Calculated properties

(11-20) face of 4H-SiC, initially bare, after uptake of 3.7 O per square nanometre, surface unit cell of 1.07 nm² by r2SCAN+rVV10 (remark: a lower structure may exist; a rebuilt layer, which a real surface needn't reach; this method missed its lab check on level shifts) -> shift of the vacuum level from the unmodified surface (against the potential deep in the slab) 0.09 eV
α-quartz SiO2(10-10) with 7.6 vicinal silanols per nm², after adsorbing 6.1 HF per nm², surface unit cell of 1.31 nm² by HSE06//r2SCAN+rVV10 -> shift of the vacuum level from the unmodified surface (against the potential deep in the slab) 0.23 eV
initially bare m-WO3(001) after adsorption of 3.7 HF/nm², surface unit cell of 1.08 nm² by HSE06//r2SCAN+rVV10 -> shift of the vacuum level from the unmodified surface (against the potential deep in the slab) 0.13 eV
TiO2(001) (anatase, initially bare) after HBr adsorption to a surface coverage of 5.5 per square nanometer, surface unit cell of 1.28 nm² by RPBE//r2SCAN+rVV10 (remark: a rebuilt layer, which a real surface needn't reach; the starting surface has a lower form) -> shift of the vacuum level from the unmodified surface (against the potential deep in the slab) 1.32 eV
initially bare GaAs(110), after adsorbing 4.4 Br per nm², 1.35 nm² cell by rev-vdW-DF2//r2SCAN+rVV10 (remark: a rebuilt layer, which a real surface needn't reach; r2SCAN+rVV10 missed its lab check on level shifts) -> shift of the vacuum level from the unmodified surface (against the potential deep in the slab) 0.75 eV
GaN (10-10) surface, bare before adsorption, with 6.1 × 10¹⁴ H atoms/cm² adsorbed, surface unit cell of 0.99 nm² by RPBE//r2SCAN+rVV10 -> shift of the vacuum level from the unmodified surface (against the potential deep in the slab) -0.03 eV
reorganized form of the bare monoclinic ZrO2 (001) facet after removal of 5.6 O/nm² and addition of 2 F in place of each, surface unit cell of 1.07 nm² by rev-vdW-DF2//r2SCAN+rVV10 -> shift of the vacuum level from the unmodified surface (against the potential deep in the slab) 0.75 eV
Ge(100) 2×1 with both atoms of every dimer bearing one H, and F in place of 1.6 H per nm², surface unit cell of 1.28 nm² by RPBE//r2SCAN+rVV10 (remark: r2SCAN+rVV10 missed its lab check on level shifts) -> shift of the vacuum level from the unmodified surface (against the potential deep in the slab) 0.56 eV
initially adsorbate-free β-Si3N4(0001) surface in a rearranged configuration, carrying adsorbed H at 18.7/nm², surface unit cell of 1.50 nm² by HSE06//r2SCAN+rVV10 (remark: a rebuilt layer, which a real surface needn't reach) -> shift of the vacuum level from the unmodified surface (against the potential deep in the slab) -1.28 eV
rearranged form of fluorinated hexagonal La2O3(0001), with F, after replacing 1.7 O per nm² by 2 F each, surface unit cell of 1.20 nm² by RPBE//r2SCAN+rVV10 -> shift of the vacuum level from the unmodified surface (against the potential deep in the slab) 0.30 eV
reconstructed SrO-terminated tetragonal SrTiO3(001) after hydroxylation, with bridging OH on two Sr and lattice OH, carrying 3.3 adsorbed HF per nm², surface unit cell of 1.21 nm² by rev-vdW-DF2//r2SCAN+rVV10 -> shift of the vacuum level from the unmodified surface (against the potential deep in the slab) 0.57 eV
initially bare InP(110), after adsorbing 16.3 F per nm², 1.47 nm² cell by rev-vdW-DF2//r2SCAN+rVV10 (remark: a rebuilt layer, which a real surface needn't reach; r2SCAN+rVV10 missed its lab check on level shifts) -> shift of the vacuum level from the unmodified surface (against the potential deep in the slab) 0.84 eV
initially bare rutile SnO2(110), after adsorbing 1.6 HBr per nm², 1.29 nm² cell by RPBE//r2SCAN+rVV10 (remark: sensitive to the slab's thickness) -> shift of the vacuum level from the unmodified surface (against the potential deep in the slab) -0.04 eV
HF-modified AlN(0001) (2.0 HF adsorbed per nm², top Al initially 75% OH-capped and 25% H2O-capped), surface unit cell of 1.00 nm² by r2SCAN+rVV10 (remark: a rebuilt layer, which a real surface needn't reach; the polar slab has an unscreened field; the starting surface has a lower form) -> shift of the vacuum level from the unmodified surface (against the potential deep in the slab) 0.89 eV
initially bare MgO(100), after replacing 5.7 O per nm² by 2 Br each, surface unit cell of 1.41 nm² by HSE06//r2SCAN+rVV10 (remark: a rebuilt layer, which a real surface needn't reach) -> shift of the vacuum level from the unmodified surface (against the potential deep in the slab) 2.49 eV
amorphous Al2O3 with 5.4 oxygen atoms per nm² of its clean surface exchanged for fluorine at 2 F per O, surface unit cell of 1.11 nm² by rev-vdW-DF2//r2SCAN+rVV10 (remark: a rebuilt layer, which a real surface needn't reach; one patch of a glass that a learned potential made; the slab may be too thin) -> shift of the vacuum level from the unmodified surface (against the potential deep in the slab) 1.63 eV
N/Si(100), coverage 3.4 N nm⁻², adsorbed on the clean p(2×2) buckled-dimer reconstruction, surface unit cell of 1.18 nm² by r2SCAN+rVV10 (remark: a rebuilt layer, which a real surface needn't reach; this method missed its lab check on level shifts) -> shift of the vacuum level from the unmodified surface (against the potential deep in the slab) -0.16 eV
initially bare α-MoO3(010), after replacing 0.8 O per nm² by S, surface unit cell of 1.29 nm² by HSE06//r2SCAN+rVV10 (remark: the slab may be too thin) -> shift of the vacuum level from the unmodified surface (against the potential deep in the slab) -0.23 eV
Cl/Si0.5Ge0.5(100)-p(2×2) (buckled dimers) at 1.6 Cl nm⁻², from the clean surface, surface unit cell of 1.23 nm² by HSE06//r2SCAN+rVV10 (remark: one random arrangement of the alloy; r2SCAN+rVV10 missed its lab check on level shifts) -> shift of the vacuum level from the unmodified surface (against the potential deep in the slab) 0.40 eV
a rearranged form of bare β-Ga2O3(010), after adsorbing 20.4 H per nm², 1.37 nm² cell by HSE06//r2SCAN+rVV10 (remark: a rebuilt layer, which a real surface needn't reach) -> shift of the vacuum level from the unmodified surface (against the potential deep in the slab) -1.52 eV